First-principles data

Within r2SCAN+rVV10, a bilayer of GaSe-type GaInS2 (S-In-Ga-S from the bottom) on ZrS2 with its upper layer shifted 7/12 of the cell's long diagonal from AbC CbbC stacking (stacking letters from the bottom up, uppercase anions and lowercase cations, common strained lattice, AbC AccA at a shift of 1/3) (remark: not checked against measurements) is found to have an energy relative to AbC AccA stacking of 17.59 meV per unit cell, a van der Waals gap (distance between facing atomic planes) of 3.156 angstrom and an electrostatic potential offset between vacuum plateaus (top minus bottom) of 411.5 mV.